α-cristobalite SiO2(101) with 4.9 single silanols per nm², reaction O-W(NtBu)2(NMe2)* → O-WH(NtBu)2* + MeN=CH2 (β-hydride elimination; following O-H* + W(NtBu)2(NMe2)2 → O-W(NtBu)2(NMe2)* + HNMe2; the grafted W is bonded to one O of the surface), 1.63 nm² cell by transition-state theory on rev-vdW-DF2//r2SCAN+rVV10 (remark: not checked against measurements) => log10 of the rate constant of crossing the barrier in s⁻¹ (100 °C) -16.1, log10 of the rate constant of crossing the barrier in s⁻¹ (200 °C) -10.1, log10 of the rate constant of crossing the barrier in s⁻¹ (300 °C) -6.1, log10 of the rate constant of crossing the barrier in s⁻¹ (400 °C) -3.3